{"formula": "AlCpCl2 adsorbed on Al/Cu-terminated θ-CuAl2(101)", "xc": "rev-vdW-DF2", "maximum Al-Cl bond length within the adsorbate [Å]": 2.32}